DFT results

Crystal; System; Method; Remark; Result
Si₀.₅Ge₀.₅(100)-(2×1):Cl with one Cl per dimer atom; "surface Si atom (bonded to Si and 2 Ge, and to O of the adsorbate; 2.1 Å below the adsorbate-free surface's top heavy atom) beside reacted MoO2Cl2 (turned into Cl3MoO2 (with Cl from the slab, on Si)), adsorption density 0.82 nm⁻²"; HSE06 ΔSCF on r²SCAN+rVV10 geometries; "its lab check passed, but had no case like this; one random arrangement of the alloy; other products may be lower"; "Si 2p3/2 core-level binding energy (CLBE, from the surface's pre-adsorption vacuum level, aligned to one measured peak) 106.20 eV; binding energy offset of the silicon 2p3/2 photoemission peak from the substrate's own peak 0.76 eV"
Ru(0001), with a full layer of H in fcc hollows; Si atom (bonded to 2 H and 2 N, and to 2 Ru of the surface) of intact adsorbed SiH2(NHtBu)2, coverage 0.63 per nm²; RPBE ΔSCF on r²SCAN+rVV10 geometries; "its lab check passed, but had no case like this; at best metastable, as a reacted form is lower"; Si 2p3/2 core-level binding energy relative to EF (calibrated against one experimental peak) 100.68 eV
β-Si₃N₄ (0001) facet functionalized with NH₂ at 6.0/nm² and NH at 6.0/nm²; "Si atom (in H8NSi3; bonded to 3 H and N; one of 2 alike) of the adsorbed product of the step N-H* + SiH3(NSi2H6) → N-SiH2(NSi2H6)* + H2, adsorption density 0.67 nm⁻²"; HSE06 ΔSCF on r²SCAN+rVV10 geometries; "its lab check passed, but had no case like this; the product may have lower forms"; "Si 2p3/2 core-level binding energy (CLBE, from the surface's pre-adsorption vacuum level, aligned to one measured peak) 105.70 eV; binding energy offset of the silicon 2p3/2 photoemission peak from the substrate's own peak 1.02 eV"
Si(100)-(2×1), with one Cl on each dimer atom; "surface Si atom (bonded to 3 Si, and to C of the adsorbate; 1.8 Å below the adsorbate-free surface's top heavy atom) beside reacted AlHMe2 (split into CH4AlCl (with Cl from the slab, on Cl) and CH3 (on Si)), coverage 0.85 per nm²"; PBEsol ΔSCF on r²SCAN+rVV10 geometries; "its lab check passed, but had no case like this; other products may be lower"; "Si 2p3/2 core-level binding energy (CLBE, from the surface's pre-adsorption vacuum level, aligned to one measured peak) 105.26 eV; binding energy offset of the silicon 2p3/2 photoemission peak from the substrate's own peak 0.25 eV"
bare (110) face of GaAs; "Si atom (in Cl5Si2; bonded to 3 Cl and Si) of reacted Si2Cl6 (split into Cl5Si2 (on As) and Cl (on Ga)), adsorption density 0.74 nm⁻²"; HSE06 ΔSCF on r²SCAN+rVV10 geometries; "its lab check passed, but had no case like this; other products may be lower"; Si 2p3/2 core-level binding energy (CLBE, from the surface's pre-adsorption vacuum level, aligned to one measured peak) 107.97 eV
dried a-SiO₂ slab with a free OH coverage of 1.4 nm⁻² and strained Si exposed at the surface; "surface Si atom (bonded to 4 O, and to Cl of the adsorbate; 1.4 Å below the adsorbate-free surface's top heavy atom) beside intact adsorbed HfCp2Cl2, adsorption density 0.69 nm⁻²"; r²SCAN ΔSCF on r²SCAN+rVV10 geometries; "its lab check passed, but had no case like this; one small patch, and a learned potential made the glass; the surface is metastable, as it has a lower form"; "Si 2p3/2 core-level binding energy (CLBE, from the surface's pre-adsorption vacuum level, aligned to one measured peak) 109.53 eV; binding energy offset of the silicon 2p3/2 photoemission peak from the substrate's own peak 0.72 eV; initial-state contribution to the Si 2p3/2 core-level shift relative to the substrate peak 1.25 eV; final-state contribution to the Si 2p3/2 core-level shift relative to the substrate peak -0.53 eV"
clean C54-TiSi₂(001) slab; Si atom (bonded to 2 Si and 2 Ti of the surface) of reacted SiCl2 (split into Si (on Si and Ti) and 2 × Cl (on Ti)), adsorption density 0.64 nm⁻²; PBEsol ΔSCF on r²SCAN+rVV10 geometries; "its lab check passed, but had no case like this; the thin slab distorts; the surface is metastable, as it has a lower form; other products may be lower"; "Si 2p3/2 core-level binding energy relative to EF (calibrated against one experimental peak) 98.52 eV; binding energy offset of the silicon 2p3/2 photoemission peak from the substrate's own peak -0.63 eV"
bare (111)-oriented palladium surface; "Si atom (in Cl3Si; bonded to 3 Cl, and to 3 Pd of the surface) of reacted SiHCl3 (split into Cl3Si (on Pd) and H (on Pd)), adsorption density 0.95 nm⁻²"; r²SCAN ΔSCF on r²SCAN+rVV10 geometries; "its lab check passed, but had no case like this; other products may be lower"; Si 2p3/2 core-level binding energy relative to EF (calibrated against one experimental peak) 101.07 eV